LAK on r2SCAN geometries predicts that an O atom (bonded to 2 Ga and 1 Zn; 2.47 Å from the defect) at interstitial H (charge +1; as a hydroxyl; nearest metals Ga at 2.5 Å, Ga at 2.6 Å, Ga at 2.6 Å, Zn at 2.7 Å and In at 2.8 Å) in a-In–Ga–Zn–O with cation ratio In:Ga:Zn = 2:3:1 (remark: such values missed their lab check; a learned potential made the glass) has a ¹⁷O quadrupolar coupling constant C_Q of 5.47 MHz.